1. In2Mo15Se19 [R-3c, rhombohedral]: HSE calculated bandgap energy 0.00 eV; vs measured: band gap = 0 eV (rhombohedral In2Mo15Se19 type, a metal, no gap)
2. Li6USe6 [R-3m, rhombohedral]: r2SCAN+rVV10 calculated bandgap energy 0.57 eV
3. Sr4Nb3O10(PO4) [P1, triclinic]: r²SCAN calculated bandgap energy 2.51 eV
4. CsTlCeCl6 [P-31c]: HSE calculated bandgap energy 2.63 eV
5. Ni5PdPt6 [Cmmm, orthorhombic]: HSE calculated bandgap energy 0.00 eV
6. Cu2CdI2Br2 [P2, monoclinic]: HSE calculated bandgap energy 2.35 eV
7. NaAgCd2Cl6 [C2/c]: r2SCAN+rVV10 calculated bandgap energy 2.35 eV
8. Am2CmN3 [P-3m1, trigonal]: HSE calculated bandgap energy 0.00 eV
9. Sb2SeSI2 [Pm]: HSE calculated bandgap energy 1.78 eV
10. Nb3WTe7Se [R3m, rhombohedral]: HSE calculated bandgap energy 0.00 eV
11. CaAu10Sn [Pmmm, orthorhombic]: r²SCAN calculated bandgap energy 0.00 eV
12. C8H15N3O2S [P-1, triclinic]: r2SCAN+rVV10 calculated bandgap energy 3.31 eV